PET-OMat-S (machine-learned potential) run on Nb2Mo2S5Se3, sheet, +1% biaxial strain in its plane finished: strain-induced change in total energy = 2.160 meV per atom, average in-plane stress σ2D (+ tensile, − compressive) = 1.084 N/m
rev-vdW-DF2 run on Ga1 Ge2 In1 Te5 (P3m1), +2% biaxial strain in the (0001) plane finished: strain-induced change in total energy = 4.885 meV per atom, half-trace of the in-plane stress tensor (compression negative) = 1.261 GPa
DFT (PBE) run on antifluorite Na2S, +1.6% biaxial strain in the (001) plane finished: strain-induced change in total energy = 1.966 meV per atom, half-trace of the in-plane stress tensor (compression negative) = 0.936 GPa
r2SCAN meta-GGA run on Pd6AlBBi (P-6), -3.6% uniaxial strain along [0001], other dimensions held (remark: doubtful) finished: strain-induced change in total energy = 14.92 meV per atom
GFN1-xTB (tight binding) run on Al6PAs5 (Pm), -1.5% biaxial strain in the (001) plane finished: strain-induced change in total energy = 4.245 meV per atom, half-trace of the in-plane stress tensor (compression negative) = -2.145 GPa
rSCAN run on Mo1 P1 Zr1 (P-62m), +1.6% biaxial strain in the (0001) plane (remark: doubtful: it includes the strain energy of another functional's geometry) finished: strain-induced change in total energy = 1.377 meV per atom
PET-OMat-S (machine-learned potential) run on B7 Re1 Y3 (Cmcm), -1.6% biaxial strain in the (001) plane finished: strain-induced change in total energy = 7.174 meV per atom, half-trace of the in-plane stress tensor (compression negative) = -6.162 GPa
PET-OMat-S (machine-learned potential) run on Ni4 Tb1 Y1 (F-43m), -2% biaxial strain in the (001) plane finished: strain-induced change in total energy = 6.026 meV per atom, half-trace of the in-plane stress tensor (compression negative) = -3.305 GPa
Stillinger-Weber (force field) run on ordered Hg0.25Zn0.75S0.5Se0.5 (Cm), +1.5% uniaxial strain along [100] finished: strain-induced change in total energy = 1.295 meV per atom, stress along the uniaxial loading direction (positive for tension) = 1.245 GPa
PET-MAD-S 1.6 (machine-learned potential) run on TaAsO5 (Pnma), +3.6% shear strain between [100] and [001] finished: strain-induced change in total energy = 2.129 meV per atom, tangential stress = 1.422 GPa
DFT (PBEsol) run on S1 Sn1 (Pnma), +2% uniaxial strain along [001] finished: strain-induced change in total energy = 0.618 meV per atom, stress along the uniaxial loading direction (positive for tension) = 0.450 GPa
r2SCAN meta-GGA run on LaSO (Cmce), -0.75% uniaxial strain along [100] finished: strain-induced change in total energy = 0.393 meV per atom, stress along the uniaxial loading direction (positive for tension) = -0.852 GPa
SevenNet-l3i5 (machine-learned potential) run on Cr1 Mo1 N2 (P-3m1), -3% biaxial strain in the (10-10) plane, other dimensions held finished: strain-induced change in total energy = 40.55 meV per atom, half-trace of the in-plane stress tensor (compression negative) = -24.26 GPa
PET-OMat-S (machine-learned potential) run on calcite-type GaBO3, +1.5% biaxial strain in the (0001) plane finished: strain-induced change in total energy = 6.301 meV per atom, half-trace of the in-plane stress tensor (compression negative) = 7.164 GPa
SevenNet-l3i5 (machine-learned potential) run on C1 In2 O1 (R-3m), -1.6% uniaxial strain along [0001] finished: strain-induced change in total energy = 1.625 meV per atom, stress along the uniaxial loading direction (positive for tension) = -2.298 GPa
SevenNet-l3i5 (machine-learned potential) run on Cu2 Fe1 S4 Sn1 (Fmm2), +3% biaxial strain in the (001) plane finished: strain-induced change in total energy = 7.081 meV per atom, half-trace of the in-plane stress tensor (compression negative) = 1.877 GPa